Simulation summary

Ba2 In1 Pt4 Sn1 (P-3m1), (10-10) surface plane, film thickness 12.0 Å by hybrid DFT (HSE06) (remark: doubtful: it includes the strain energy of another functional's geometry) => surface energy σ 1.1 J/m2
La2Fe2Al2C (C2/m), (010) surface, 8.4 Å film by HISS+SOC (remark: doubtful: it includes the strain energy of another functional's geometry) => surface energy σ 1.7 J/m2
B6 Yb1 (Pm-3m), (110) surface plane, film thickness 14.5 Å by SCAN (remark: doubtful: it includes the strain energy of another functional's geometry) => surface energy σ 3.4 J/m2
Cu1 P1 Y1 (P-6m2), (11-20) surface plane, film thickness 11.7 Å by DFT (r2SCAN) => surface energy σ 1.6 J/m2
C1 Cr1 Ge1 Mn2 (I4/mcm), (100) surface plane, film thickness 10.4 Å by vdW-DF (remark: doubtful: it includes the strain energy of another functional's geometry) => surface energy σ 1.7 J/m2
Mg1 Pd6 Zn5 (Cmmm), (010) surface plane, film thickness 18.4 Å by vdW-DF3-opt1 (remark: doubtful: it includes the strain energy of another functional's geometry) => surface energy σ 1.6 J/m2
Mg1 Rh4 Se8 (F-43m), (001) surface plane, film thickness 15.6 Å by DFT (r2SCAN) => surface energy σ 0.4 J/m2
O3-NaTiS2, (11-20) surface plane, film thickness 6.9 Å by DFT (PBEsol) => surface energy σ 0.7 J/m2